| compound | symmetry | case | functional | remark | result |
|---|---|---|---|---|---|
| MgNi2Ti | Fm-3m, cubic | - | HSE06 | - | elastic constant C44 64.17 GPa; Poisson's ratio (Hill average) 0.348; longitudinal speed of sound in a polycrystal 5.821 km/s; transverse speed of sound in a polycrystal 2.808 km/s; elastic Debye temperature 396.7 K |
| AgAu3Ta4Zr4 | I4mm, tetragonal | - | r2SCAN+D3(BJ)-ATM | - | formation energy -0.28 eV per atom |
| strontium disulfide | I4/mcm, tetragonal | under 3 GPa pressure | r²SCAN | - | volume 22.9 Å³ per atom |
| Ta2W4Mo | R-3m | - | EAM (force field) | without LO-TO splitting | highest zone-center phonon 218 cm⁻¹ |
| Ba4O3F | Pm-3m | - | HISS | - | theoretical band gap 0.00 eV |
| HfMgPt2Sr | I-4m2, tetragonal | - | MACE-MPA-0 (machine-learned potential) | - | bulk modulus 74 GPa |
| CdMg3S2Te2 | Pm, monoclinic | under biaxial strain of -1.5% in the (001) plane | r²SCAN | - | static dielectric constant 7.7 |
| Al4As3P | I-42m, tetragonal | - | AK13 | - | hole mass (harmonic mean over directions) 0.372 m_e |